With ωB97M-V/SMD//B3LYP-D4, we obtain for the Si-N cleavage reaction in the SiN_x wet etch by aqueous H2SO4 (model cluster Si(NH2)2(OH)-NHSiH3) (3 further explicit waters, etchant at 1 mol/L, its parts already together, associative path) (remark: this method missed its lab check; the change with temperature is unreliable; probably overstates the barrier, as another protonated group would leave first; ωB97M-V's Si-N barriers are far below those from measured etch rates) a ΔG‡ at 80 °C (maximum rise in G from the reactants or any prior minimum) of 39.2 kJ/mol, a log10 of the per-bond transition state theory rate in s⁻¹ at 80 °C with 1 M preformed etchant complex of 7.1, a ΔG‡ at 160 °C (maximum rise in G from the reactants or any prior minimum) of 40.5 kJ/mol and a log10 of the per-bond transition state theory rate in s⁻¹ at 160 °C with 1 M preformed etchant complex of 8.1. With PBE0-D3(BJ)//ωB97X-D3(BJ), we obtain for electron-impact ion-pair formation from gas-phase SbCl2(SH) giving SbCl(SH)⁺ and Cl⁻ (remark: not checked against measurements) a thermodynamic threshold energy at 0 K of 7.60 eV. With r2SCAN+rVV10, we obtain for Co adatom on freestanding N-doped divacancy graphene with 4 N atoms substituted at the vacancy edge (remark: not checked against measurements; the atom falls into the opening, which then holds it; leaving the opening costs more) a permeation barrier across the sheet, referenced to the landing site of 0.00 eV. Calculations on layered hexagonal (held flat) AlN with In on 33.3% of the cation sites (clamped to the wurtzite phase's (0001) plane at -2% biaxial strain, one quasi-random Al32In16N48 cell) with r2SCAN+rVV10 yield a mean atomic charge of Al from Bader analysis of 2.50 e, a mean atomic charge of In from Bader analysis of 1.59 e and a mean atomic charge of N from Bader analysis of -2.19 e. With RPBE + transition-state theory with a kT/h prefactor, we obtain for a Si dangling bond (backed by three Si, a model of the Pb1 centre) near the interface of Si(001)/SiO2 system (0.6 Å into the Si from interface 2, total charge 0, reaction: Si-H + HF → Si-F + H2) (remark: one path at one site in one model; the products have a lower arrangement; not checked against measurements) a log10(k_rev/s⁻¹) with zero-point energy correction at 125 °C of -9.4 and a log10(k_rev/s⁻¹) with zero-point energy correction at 400 °C of 0.0. Calculations on one Mg atom on free-standing graphene with a four-atom hole (one C and its three neighbours) with rev-vdW-DF2 on r2SCAN+rVV10 geometries (remark: not checked against measurements; leaving the opening costs more) yield a permeation barrier across the sheet, referenced to the landing site of 0.02 eV. Calculations on BuNH2 adsorbed on Mo(110), with half a layer of O in threefold hollows (2×1) (coverage 0.89 per nm², intact) with rev-vdW-DF2 yield a d_min(N_ads-Mo_surf) of 2.34 Å. Calculations on an interstitial C segregant at a Σ9 symmetric tilt grain boundary in BCC W (boundary plane (114), tilt axis [1-10]) (one C atom per 0.21 nm² of boundary, pulled along its normal at 0 K with the lateral lattice held, 34-site bicrystal 4.5 Å across at its narrowest with boundaries 13 Å apart) with r2SCAN yield a mean lateral stress (at the highest normal stress, tension positive) of 25.8 GPa and a shear stress on the boundary plane (at the highest normal stress) of 0.0 GPa. With HSE06 on r2SCAN geometries, we obtain for the recoil ejection of Cl from the surface of slab of Si(100)-(2×1) with the dimer atoms capped by one OH each along one side of the row and one H each along the other, and 3.4 OH per nm² subsequently exchanged for Cl (kick along the outward normal to the Cl atom, which has 1 Cl-Si bond to the surface and is outermost, 1.18 nm² cell at 0 K) (remark: the same calculation in r2SCAN missed its lab check on differences between elements' cohesive energies) an unrelaxed removal energy of neutral Cl (all atoms fixed) of 4.13 eV. Calculations on osmium monosilicide (OsSi) (Pm-3m, no. 221) (0.2 at.% excess Os) with r2SCAN + dilute-defect thermodynamics (remark: this method missed its lab check on diffusion in compounds; uses lower magnetic states in which it wasn't relaxed) yield an effective diffusion activation energy at 300 °C, Os-site vacancy mechanism, E_f + Em of 6.53 eV, an effective diffusion activation energy at 300 °C, Si-site vacancy mechanism, E_f + Em of 2.03 eV, a Q_eff (300 °C, Os antisite-vacancy pair, formation + migration) of 4.25 eV, a Q_eff (300 °C, Si antisite-vacancy pair, formation + migration) of 9.18 eV and an effective activation energy for diffusion via the Si interstitial at 300 °C (formation + migration) of 7.71 eV. Calculations on the gas-phase dissociative electron attachment e⁻ + HfI3 → HfI2 + I⁻ with PBE0-D3(BJ)//ωB97X-D3(BJ) (remark: not checked against measurements) yield a thermodynamic threshold energy at 0 K of 0.81 eV. With transition-state theory with Eckart tunneling on CCSD(T)//ωB97X-D3(BJ), we obtain for the homogeneous gas reaction in which SnCl4 and Si2H6 swap ligands to yield SnHCl3 and SiH3SiH2Cl (remark: not checked against measurements; its basis overbinds saddles with such heavy atoms, so the barrier is probably too low) a log10 of the bimolecular rate constant in cm³/(molecule·s) at 100 °C (high-pressure limit) of -32.6, a log10 of the bimolecular rate constant in cm³/(molecule·s) at 200 °C (high-pressure limit) of -28.7, a log10 of the bimolecular rate constant in cm³/(molecule·s) at 300 °C (high-pressure limit) of -26.1 and a log10 of the bimolecular rate constant in cm³/(molecule·s) at 400 °C (high-pressure limit) of -24.2. With TASK, we obtain for hydrogen interstitial close to the amorphous Al2O3/amorphous InGa3Zn2O8 interface (0.6 Å into the amorphous InGa3Zn2O8 from interface 1, bonded to 1 O at charge +1, bonded to 1 Zn at charge -1) (remark: one site in one model; one charge is only metastable; its depth differs with its charge; the same calculation in HSE06 missed its lab check) an E(+1/0) − EV, with EV of amorphous InGa3Zn2O8 of 4.79 eV. With r2SCAN+rVV10, we obtain for perovskite-type BaTiO3 (stress-free, space group R3m, pseudocubic axes a ≤ b ≤ c) (remark: not checked against measurements) an average M–X–M angle between connected octahedra of 172.2 ° and a largest cell-angle deviation Δθ_max from 90° of 0.2 °. Calculations on the reaction In* + 3 F* + 2 H2(g) → In vacancy + InH2F(g) + 2 HF(g) at a top In atom (originally bonded to 6 F) on InF3(01-12) slab (1.17 nm² cell) with RPBE//r2SCAN+rVV10 (remark: r2SCAN+rVV10 missed its lab check on which materials etch) yield a ΔE_overall per atom removed of 3.80 eV. With HSE06, we obtain for Ni on Si's site in 4H-SiC (P63mc) (4H polytype, charge -1, spin 3/2, on the hexagonal site of Si, about C3v symmetry) a net spin magnetization summed over all C sites of 1.06 electrons, a net spin magnetization summed over all Ni sites of 1.74 electrons and a net spin magnetization summed over all Si sites of 0.20 electrons.